Computed values

clean Si(001) 2×1, reaction SiH3Cl(g) → SiH2Cl* + H* (dissociative adsorption; SiH2Cl goes to the Ge atom and H to the Si atom) at the two atoms of one dimer (bare Si and bare Ge), cell cross-section 2.36 nm² parallel to the surface / transition-state theory on HSE06-D3(BJ)//r2SCAN+rVV10 (remark: r2SCAN+rVV10 missed its lab check on barriers) / common logarithm of the rate constant in s⁻¹ for the adsorbed reactant to cross the barrier at 800 °C 10.8 / common logarithm of the rate constant in s⁻¹ for the adsorbed reactant to cross the barrier at 1000 °C 11.1
α-cristobalite SiO2(101) with 4.9 single silanols per nm², reaction O-H* + SiH3(NiPr2) → O-SiH3* + HNiPr2 (first ligand exchange), 1.63 nm² cell / transition-state theory on HSE06-D3(BJ)//r2SCAN+rVV10 (remark: r2SCAN+rVV10 missed its lab check on barriers) / common logarithm of the rate constant in s⁻¹ for the adsorbed reactant to cross the barrier at 100 °C 6.3 / common logarithm of the rate constant in s⁻¹ for the adsorbed reactant to cross the barrier at 200 °C 7.5 / common logarithm of the rate constant in s⁻¹ for the adsorbed reactant to cross the barrier at 300 °C 8.3 / common logarithm of the rate constant in s⁻¹ for the adsorbed reactant to cross the barrier at 400 °C 8.9
otherwise H-covered Si(001)-2×1 at ε∥ = +3.0%, reaction Cl* + H* → HCl(g) (recombinative desorption; both atoms leave one Si atom) with both atoms from the first of two neighbouring top atoms that aren't dimerised (SiH-Cl and SiH-H), cell cross-section 2.51 nm² parallel to the surface / transition-state theory on ωB97M-V//r2SCAN+rVV10 with a CCSD(T) cluster correction (remark: r2SCAN+rVV10 missed its lab check on barriers) / log10 k (k in s⁻¹) at 400 °C -8.1 / log10 k (k in s⁻¹) at 600 °C -3.0 / log10 k (k in s⁻¹) at 800 °C 0.1 / log10 k (k in s⁻¹) at 1000 °C 2.3